Calculated properties

Crystal  Symmetry  Case  Method  Computed E_gap [eV]
trigonal PtSnHfS6  #156  in the HfSnPtSe6 lattice  GW (G₀W₀@r²SCAN)  1.58